DFT results

Cu2Ca2PAs (space group No. 187), neutral copper-on-calcium antisite defect, relative to the pure elements, supercell of 24 atoms
functional: r²SCAN+D3(BJ)
remark: doubtful: it includes the strain energy of another functional's geometry
formation energy: 3.84 eV

WTa2Zr2C5 (space group No. 12), neutral carbon-site vacancy (next to 2 Ta and 4 Zr), relative to the pure elements, supercell of 30 atoms
functional: PET-MAD-S 1.6 (machine-learned potential)
formation energy: 1.09 eV

MgCoZn12 (space group C2/m), neutral Co-on-Zn antisite (site 2 of 4), 28-atom cell, from the pure elements
functional: PET-OMat-S (machine-learned potential)
formation energy: -0.25 eV

Co4ScMgB4 (space group No. 123), neutral cobalt-on-boron antisite defect (site 1 of 2), relative to the pure elements, supercell of 40 atoms
functional: PET-OMat-S (machine-learned potential)
formation energy: 1.64 eV

InSc4YN6 (space group No. 156), neutral nitrogen-site vacancy (site 1 of 6), relative to the pure elements, supercell of 36 atoms
functional: GGA-PBEsol
formation energy: 3.23 eV

Mo2S3Se (space group No. 26), neutral selenium-on-sulfur antisite defect (site 2 of 3), relative to the pure elements, supercell of 24 atoms
functional: r²SCAN+D3(BJ)
formation energy: 0.50 eV

Al2In3AsSb4 (space group No. 44), neutral aluminum-site vacancy (next to 2 As and 2 Sb), relative to the pure elements, supercell of 30 atoms
functional: r²SCAN+D4
remark: doubtful: it includes the strain energy of another functional's geometry
formation energy: 3.24 eV

GaAlNAs (space group Cm), neutral Al vacancy (next to 3 N), 36-atom cell, from the pure elements
functional: r²SCAN
formation energy: 4.68 eV

V11Ir (space group C2/m), neutral V vacancy (site 2 of 5), 24-atom cell, V-rich
functional: HSE
remark: doubtful: it includes the strain energy of another functional's geometry
formation energy: 3.19 eV

Al5NbTi4 (space group No. 8), neutral aluminum-site vacancy (next to 5 Al and 7 Ti), relative to the pure elements, supercell of 30 atoms
functional: HSE
remark: doubtful: it includes the strain energy of another functional's geometry
formation energy: 2.83 eV

CuHf4S8 (space group No. 119), neutral hafnium-site vacancy, relative to the pure elements, supercell of 26 atoms
functional: mBEEF
remark: doubtful: it includes the strain energy of another functional's geometry
formation energy: 5.90 eV

PdRb2F2Cl2 (space group No. 25), neutral fluorine-site vacancy, relative to the pure elements, supercell of 28 atoms
functional: GGA-PBEsol
formation energy: 4.03 eV

Al4MgO7 (space group No. 15), neutral interstitial aluminum, relative to the pure elements, supercell of 48 atoms
functional: r²SCAN
formation energy: 4.99 eV

Cd6SnO8 (space group Fm-3m), neutral O vacancy (6-fold site), 30-atom cell, from the pure elements
functional: MS0
remark: doubtful: it includes the strain energy of another functional's geometry
formation energy: 3.07 eV

HfSiC2 (space group P-4m2), neutral Li interstitial, 32-atom cell, from the pure elements
functional: GGA-PBEsol
remark: doubtful
formation energy: -0.25 eV

TaHfB4 (space group No. 191), neutral hafnium-on-tantalum antisite defect, relative to the pure elements, supercell of 54 atoms
functional: r²SCAN+SOC
remark: doubtful: it includes the strain energy of another functional's geometry
formation energy: -1.21 eV